Task: estimate the ωB97M-V//r²SCAN+rVV10 result for 1,3-diisopropylimidazol-2-ylidene adsorbed on SiOCH model surface of methylated a-SiO$_2$ (2.8 Si-CH$_3$/nm², 1.4 OH/nm²) (in-plane cell area 1.45 nm²) (remark: not checked against measurements; one patch of a glass that a learned potential made; the slab may have a lower form).
Answer: adsorption energy for molecular (undissociated) adsorption, negative if favourable -0.96 eV

Task: estimate the optB88-vdW//r²SCAN+rVV10 result for 1-octanethiol adsorbed on amorphous Al2O3 with 7.2 OH per nm² (2.22 nm² cell) (remark: not checked against measurements; one patch of a glass that a learned potential made; the slab has a lower form).
Answer: adsorption energy for molecular (undissociated) adsorption, negative if favourable -1.50 eV

Task: estimate the r²SCAN+rVV10 result for benzenethiol adsorbed on bare Ru(0001) slab (in-plane cell area 1.01 nm²).
Answer: adsorption energy for molecular (undissociated) adsorption, negative if favourable -3.65 eV

Q: What does HSE06-D3(BJ)//r²SCAN+rVV10 give for Hf(NO3)4 adsorbed on a-Ta$_2$O$_5$ with a surface OH coverage of 4.7 per nm² (in-plane cell area 1.27 nm²) (remark: not checked against measurements; one patch of a glass that a learned potential made; the slab has a lower form)?
A: The adsorption energy for molecular (undissociated) adsorption, negative if favourable is -2.49 eV.

Q: What does HSE06-D3(BJ)//r²SCAN+rVV10 give for (cyclopentadienyl)trimethoxohafnium adsorbed on a full inhibitor layer of acetylacetone (enol) (bound by Hacac + NH2* → C5H7O2* + NH3; 3.4 per nm²), less one molecule per cell, on a-Si$_3$N$_4$ with an areal density of 4.3 per nm² for NH$_2$ and 4.3 per nm² for NH (in-plane cell area 1.16 nm²) (remark: not checked against measurements; one patch of a glass that a learned potential made; the slab has a lower form)?
A: The adsorption energy for molecular (undissociated) adsorption, negative if favourable is -0.71 eV.

Task: estimate the optB88-vdW//r²SCAN+rVV10 result for dicarbonyl(methylcyclopentadienyl)(nitrosyl)molybdenum adsorbed on a full inhibitor layer of butanethiol (bound by BuSH → C4H9* + S* + ½ H2; 2.7 per nm²), less one molecule per cell, on bare W(110) slab (in-plane cell area 1.48 nm²) (remark: not checked against measurements).
Answer: adsorption energy for molecular (undissociated) adsorption, negative if favourable -1.14 eV

Task: estimate the rev-vdW-DF2//r²SCAN+rVV10 result for MoO2Cl2 adsorbed on a full inhibitor layer of 3-hexyne (bound by hexyne → C6H9* + H*; 2.6 per nm²) on bare C54-TiSi2(001) (1.57 nm² cell) (remark: not checked against measurements; the slab has a lower form).
Answer: adsorption energy for molecular (undissociated) adsorption, negative if favourable -2.79 eV

Task: estimate the rev-vdW-DF2//r²SCAN+rVV10 result for RuO4 adsorbed on a full inhibitor layer of ethanethiol (bound by EtSH → C2H5S* + ½ H2; 5.0 per nm²), less one molecule per cell, on pristine TiN(100) (in-plane cell area 1.78 nm²) (remark: not checked against measurements).
Answer: adsorption energy for molecular (undissociated) adsorption, negative if favourable -5.64 eV

Task: estimate the rev-vdW-DF2//r²SCAN+rVV10 result for H2O adsorbed on a full inhibitor layer of 3-hexyne (bound by hexyne → C6H9* + ½ H2; 3.3 per nm²) on bare Mo(110) slab (in-plane cell area 1.54 nm²) (remark: r2SCAN+rVV10 missed its lab check on layers' densities and losses).
Answer: adsorption energy for molecular (undissociated) adsorption, negative if favourable -0.40 eV

Q: What does HSE06-D3(BJ)//r²SCAN+rVV10 give for bis(ethylcyclopentadienyl)ruthenium adsorbed on a full inhibitor layer of aniline (bound by aniline + OH* → C6H6N* + H2O; 4.2 per nm²), less one molecule per cell, on amorphous HfO2 with 6.7 OH per nm² (1.19 nm² cell) (remark: not checked against measurements; one patch of a glass that a learned potential made)?
A: The adsorption energy for molecular (undissociated) adsorption, negative if favourable is -0.87 eV.

Q: What does HSE06-D3(BJ)//r²SCAN+rVV10 give for bis(ethylcyclopentadienyl)ruthenium adsorbed on a full inhibitor layer of 3-hexyne (bound by hexyne + H* → C6H11*; 3.0 per nm²), less one molecule per cell, on hydroxylated monoclinic ZrO2(-111), with 4.5 bridging OH per nm² (1.33 nm² cell) (remark: not checked against measurements; the reference layer relaxed to a lower form)?
A: The adsorption energy for molecular (undissociated) adsorption, negative if favourable is -0.81 eV.

Q: What does rev-vdW-DF2//r²SCAN+rVV10 give for isopropoxodimethylaluminium adsorbed on a full inhibitor layer of butanethiol (bound by BuSH → C4H9S* + ½ H2; 6.1 per nm²), less one molecule per cell, on bare Cu(111) (1.48 nm² cell) (remark: not checked against measurements; the inhibitors move aside, over an unknown barrier)?
A: The adsorption energy for molecular (undissociated) adsorption, negative if favourable is -0.59 eV.

Q: What does optB88-vdW//r²SCAN+rVV10 give for butylphosphonic acid adsorbed on Cu$_2$O(100) with 5.6 bridging OH/nm² (model of native copper oxide) (in-plane cell area 1.43 nm²) (remark: not checked against measurements)?
A: The adsorption energy for molecular (undissociated) adsorption, negative if favourable is -1.58 eV.

Q: What does HSE06-D3(BJ)//r²SCAN+rVV10 give for TiCl4 adsorbed on a full inhibitor layer of acetic acid (bound by AcOH + OH* → C2H3O2* + H2O; 4.1 per nm²), less one molecule per cell, on a-TiO$_2$ with a surface OH coverage of 4.1 per nm² (in-plane cell area 1.46 nm²) (remark: not checked against measurements; one patch of a glass that a learned potential made)?
A: The adsorption energy for molecular (undissociated) adsorption, negative if favourable is -0.97 eV.

Q: What does optB88-vdW//r²SCAN+rVV10 give for tetrakis(dimethylamido)hafnium adsorbed on AlN(0001) with θ(NH$_2$) = 0.75 and θ(NH$_3$) = 0.25 per top-layer Al atom (in-plane cell area 1.00 nm²) (remark: not checked against measurements; the polar slab has an unscreened field)?
A: The adsorption energy for molecular (undissociated) adsorption, negative if favourable is -0.98 eV.